First-principles data

When a substitutional gold dopant (AuC) in diamond (carbon) (charge -2, spin 1/2, about Cs symmetry, nucleus: C with 4 C at 1.52 to 1.55 Å, 5.35 Å from the atom with the most spin, mean of 2 alike) is calculated with PBEsol on HSE06 geometries, the isotropic ¹³C hyperfine coupling a is 28.5 MHz, the axial ¹³C hyperfine coupling b (A∥ = a + 2b) is 1.92 MHz and the net spin on the atom (in its Voronoi cell) is 0.017 electrons.

When interstitial Mo in 4H-SiC (space group P63mc) (4H polytype, charge +3, spin 3/2, about C3v symmetry, nucleus: C with 4 Si at 1.88 to 2.06 Å and 1 Mo at 2.11 Å, 2.11 Å from the atom with the most spin, mean of 3 alike) is calculated with PBEsol on HSE06 geometries (remark: the ground state is unsure), the isotropic ¹³C hyperfine coupling a is 0.81 MHz, the axial ¹³C hyperfine coupling b (A∥ = a + 2b) is -3.03 MHz and the net spin on the atom (in its Voronoi cell) is 0.222 electrons.